With r²SCAN+rVV10, we obtain for a (110) slab of Be4Te3Se in I-42m a surface energy σ of 0.6 J/m².

With r²SCAN, we obtain for a (31-1) slab of HfSr2Li2Se5 in C2/m a surface energy σ of 0.4 J/m².